First-principles data

- tetragonal CuKC<sub>2</sub> (P4/mmm, tetragonal): PBEsol E<sub>form</sub> 0.4 eV per atom
- tetragonal Au<sub>2</sub>SrGe<sub>2</sub> (I4/mmm, tetragonal): r²SCAN E<sub>form</sub> -0.5 eV per atom
- NaInS2 (R3m): PET-MAD-S 1.6 (machine-learned potential) E<sub>form</sub> -1.1 eV per atom
- pseudocubic Si<sub>3</sub>P<sub>4</sub> (P-43m, cubic): LDA E<sub>form</sub> -0.1 eV per atom
- orthorhombic Ni<sub>4</sub>PdLa (Cmmm, orthorhombic): optB88-vdW (remark: doubtful: it includes the strain energy of another functional's geometry) E<sub>form</sub> -0.3 eV per atom
- Hg5S4Te (I-4m2): SCAN+rVV10 (remark: doubtful: it includes the strain energy of another functional's geometry) E<sub>form</sub> -0.2 eV per atom
- orthorhombic TaGaO<sub>4</sub> (Cmmm, orthorhombic): SevenNet-l3i5 (machine-learned potential) E<sub>form</sub> -2.4 eV per atom
- rhombohedral Cr<sub>2</sub>Se<sub>3</sub> (R-3c, rhombohedral): PBEsol E<sub>form</sub> -0.5 eV per atom [experiment: Cr2Se3 (γ): formation enthalpy = -246.7 kJ/mol (298.15 K, from Gibbs energy at 453 K and calorimetric entropies, electrochemical cell)]
- K2ThPbSeS3 (Pm): r2SCAN+SOC E<sub>form</sub> -1.6 eV per atom
- tetragonal NbTl<sub>2</sub>FrS<sub>4</sub> (I-42m, tetragonal): r²SCAN E<sub>form</sub> -1.0 eV per atom
- monoclinic HfTl<sub>2</sub>Cl<sub>2</sub>Br<sub>4</sub> (C2/m, monoclinic): r²SCAN E<sub>form</sub> -1.6 eV per atom
- rhombohedral IrLa<sub>2</sub>Ca (R-3m, rhombohedral): r²SCAN E<sub>form</sub> -0.5 eV per atom
- cubic RhLiAg<sub>2</sub>H<sub>6</sub> (Fm-3m, cubic): RPA@r2SCAN E<sub>form</sub> 0.0 eV per atom
- cubic AuRuHfMg (F-43m, cubic): r²SCAN E<sub>form</sub> -0.4 eV per atom
- tetragonal CrTi<sub>4</sub> (I4/m, tetragonal): SevenNet-l3i5 (machine-learned potential) E<sub>form</sub> 0.0 eV per atom
- trigonal NbTiZr<sub>4</sub>N<sub>6</sub> (P3m1, trigonal): r²SCAN E<sub>form</sub> -1.8 eV per atom
- tetragonal PtCaTe (I4<sub>1</sub>md, tetragonal): r²SCAN E<sub>form</sub> -1.1 eV per atom
- monoclinic ordered CdGeP<sub>0.5</sub>As<sub>1.5</sub> (C2, monoclinic): HSE06 E<sub>form</sub> -0.2 eV per atom
- orthorhombic Zn<sub>2</sub>Mg<sub>2</sub>CsAs<sub>3</sub> (Pmmm, orthorhombic): PBEsol E<sub>form</sub> -0.5 eV per atom
- trigonal Cu<sub>3</sub>Cd<sub>3</sub>S<sub>2</sub>Se<sub>4</sub> (P-3m1, trigonal): PBEsol E<sub>form</sub> -0.3 eV per atom
- cooperite (PtS): RPA@r2SCAN E<sub>form</sub> -0.5 eV per atom [experiment: formation enthalpy = -82.5 kJ/mol (298 K)]
- monoclinic ordered Mo<sub>0.5</sub>W<sub>0.5</sub>O<sub>2</sub>Cl<sub>2</sub> (Pm, monoclinic): rVV10 E<sub>form</sub> -1.7 eV per atom
- rhombohedral V<sub>3</sub>C<sub>2</sub> (R-3c, rhombohedral): r²SCAN E<sub>form</sub> -0.6 eV per atom
- orthorhombic CrCuCoS<sub>4</sub> (P222, orthorhombic): r2SCAN+rVV10 (remark: doubtful) E<sub>form</sub> -0.5 eV per atom